{"formula": "La₄Pd₃Ga(011) surface", "sg": "No. 25", "case": "outermost layer La, subsurface Pd, Pd, La and La and, on the other side, outermost layer La, subsurface Pd and Ga", "xc": "DFT (r2SCAN)", "mean specific surface energy [J m⁻²]": 1.13, "isotropic part of the mean tensile surface stress [N/m]": 0.3}
{"formula": "Rh2CuGe", "sg": "Fm-3m", "case": "(111) surface, ending in half a plane of Cu over Rh", "xc": "DFT (r2SCAN)", "electron work function [eV]": 4.5}
{"formula": "Cu2SiSe3", "sg": "Cc", "case": "interstitial Cu", "xc": "r2SCAN with HSE06 band edges", "remark": "further charges may be stable", "emission bandwidth at 300 K for hole capture by a center of charge -1 [eV]": 0.27}
{"formula": "MgCu₄Sn(100) surface", "sg": "No. 216", "case": "outermost layer 2 Cu, subsurface Sn", "xc": "DFT (r2SCAN)", "electron work function [eV]": 4.4}
{"formula": "Sr₆SnO₈", "sg": "No. 225", "case": "O self-interstitial", "xc": "hybrid DFT (HSE06)", "(+1/0) defect level above the top of the valence band [eV]": 0.86, "(+1/0) defect level below the bottom of the conduction band [eV]": 3.11, "(0/-1) defect level above the top of the valence band [eV]": 2.90, "(0/-1) defect level below the bottom of the conduction band [eV]": 1.07, "(-1/-2) defect level above the top of the valence band [eV]": 3.31, "(-1/-2) defect level below the bottom of the conduction band [eV]": 0.66}
{"formula": "Ag₄SiO₄", "sg": "No. 86", "case": "Al substituting for Si, Δμ from equilibrium with the host's decomposition products", "xc": "r2SCAN with HSE06 band edges", "ΔEf(q = 0) with the Fermi energy at the VBM [eV]": 1.58, "ΔEf(q = -1) with the Fermi energy at the VBM [eV]": 1.80}
{"formula": "K₄Er₃ScO₈", "sg": "No. 166", "case": "Er antisite on the K site, at (0, 0, 0), Wyckoff 3a", "xc": "r2SCAN with HSE06 band edges", "remark": "further charges may be stable", "emission bandwidth at 300 K for hole capture by a center of charge +1 [eV]": 0.69}
{"formula": "Bi₂TeO₆", "sg": "No. 14", "case": "Bi-site vacancy, Δμ from equilibrium with the host's decomposition products", "xc": "r2SCAN with HSE06 band edges", "ΔEf(q = +2) with the Fermi energy at the VBM [eV]": 0.91, "ΔEf(q = +1) with the Fermi energy at the VBM [eV]": 1.52, "ΔEf(q = 0) with the Fermi energy at the VBM [eV]": 2.92, "ΔEf(q = -2) with the Fermi energy at the VBM [eV]": 6.30, "ΔEf(q = -3) with the Fermi energy at the VBM [eV]": 8.35}